According to r²SCAN-D4//ωB97X-D3(BJ), an intermediate of the gas-phase reaction Hf(CH3O)(MeCp)2(CH3) + HOSiH2OSiH2OH → Hf(OSiH2OSiH2OH)(CH3O)(MeCp)(CH3) + MeCpH (singlet, whose only reacting bonds are the old H-O and the new H-C; path: direct proton transfer from the second OH; second reactant: a molecular model of a pair of neighbouring silanols; surface modeled: silica; MeCpH: 1-methylcyclopentadiene) (remark: not checked against measurements) has a relative enthalpy at 298 K (vs. separated reactants) of -70.3 kJ mol⁻¹.

At the ωB97M-V//ωB97X-D3(BJ) level, the reactant complex of the gas-phase protolysis MoHCp2(OH) + H2O → MoCp2(OH)2 + H2 (singlet spin state) (remark: not checked against measurements) shows a relative enthalpy at 298 K (vs. separated reactants) of -46.1 kJ mol⁻¹.

According to ωB97M-V//ωB97X-D3(BJ), an intermediate in the gas-phase formation of WO(CH3)Cl3 and Ga(CH3)2Cl from WOCl4 and Ga(CH3)3 via ligand exchange (on the singlet surface, new bonds made with the old ones still present) (remark: not checked against measurements) has a relative enthalpy at 298 K (vs. separated reactants) of -14.4 kJ mol⁻¹.

At the PW6B95-D3(BJ)//ωB97X-D3(BJ) level, the Ti(CH3)F3···In(CH3)2F product complex formed by gas-phase ligand exchange between TiF4 and In(CH3)3 (singlet spin state) (remark: not checked against measurements) shows a relative enthalpy at 298 K (vs. separated reactants) of -63.4 kJ mol⁻¹.